Computed values

crystal, space group, case, theory, remark, calculated bandgap [eV]
orthorhombic BaDy2NiO5, Immm, -, SOGGA, -, 0.00
monoclinic Nb4TeSe3S4, Pm, -, HSE06+D3(BJ), -, 0.00
monoclinic Sb2STe2, P2/m, -, LDA, doubtful: the gap is so narrow that the bands may be crossed or inverted, 0.09
tetragonal Sb2Ga2O4SeS, I4mm, -, r2SCAN0, -, 2.51
orthorhombic Sc5PS4, Immm, "(001) face, t_film = 9.1 Å", GGA-PBEsol, -, 0.00
monoclinic CdHg2Zn2Te5, C2, "(100) face, t_film = 15.0 Å", HSE, -, 1.67
CoNi5Cu4, P4/mmm, "(110) surface, 7.0 Å film", HSE, -, 0.00
tetragonal PdNi4Cu4, I4/mmm, -, PBEsol+DMFT, -, 0.00
Hf2CSe MAX phase, -, "(11-20) face, t_film = 5.1 Å", HSE, -, 0.00
triclinic SbBO3, P-1, -, HSE06+D3(BJ), -, 4.14
trigonal Nb4V2Mo3, P-3m1, "(10-10) face, t_film = 7.8 Å", HSE, -, 0.00
orthorhombic GaAl4AsSb4, Imm2, "(100) face, t_film = 6.4 Å", HSEsol, -, 0.60
rhombohedral BaSrRhGe, R3m, -, HSEsol+SOC, -, 0.00
rhombohedral Na2ZrCl6, R-3, "freestanding sheet, 1-layer", HSE06+D3(BJ), -, 5.22
monoclinic In2Al3P2As3, C2, -, HISS, -, 2.38
Zr3Te, -, "(110) film, about 10 Å thick", HISS, -, 0.00
hexagonal LaPdSi, P6_3/mmc, -, HSE12s, -, 0.00
rhombohedral In2Ga2PSb3, R-3m, -, r2SCAN+SOC, -, 0.00
tetragonal CrPt5, P4/mmm, -, HSE, -, 0.00
orthorhombic TiNb3Si2, Fmm2, -, HSE, -, 0.00
tetragonal HfPtPd2, I4/mmm, "(100) face, t_film = 5.9 Å", BEEF-vdW, -, 0.00
rhombohedral ScRu2CoGa4, R-3m, "(11-20) face, t_film = 4.2 Å", HSE, -, 0.00
trigonal Sr2CaO3, P-3m1, "(10-10) face, t_film = 9.2 Å", r2SCAN+D4, -, 1.33
tetragonal SrIr2SnSb, P4/nmm, "(100) face, t_film = 4.4 Å", HSE, -, 0.00